Simulation summary

HSE06 gives Mg2Cu3Bi (space group R-3m) a density of electronic states g(E) within roughly 0.2 eV on either side of the Fermi level of 0.282 states/eV per atom.
PBEsol predicts that V3Ni2 (space group I4/mmm) (ε_[001] = -1%, uniaxial) has a minimum optical phonon frequency ω_min at the Γ point (imaginary modes negative) of 116.5 cm-1.
r²SCAN gives Rb2HgSe (space group Fm-3m) a minimum optical phonon frequency ω_min at the Γ point (imaginary modes negative) of 43.99 cm-1.
PET-MAD-S 1.6 (machine-learned potential) predicts that Cd2HgZnSe3S (space group Pmm2) (+1.2% (001) biaxial strain) (remark: without LO-TO splitting) has a highest optical phonon frequency at Γ of 262 cm-1.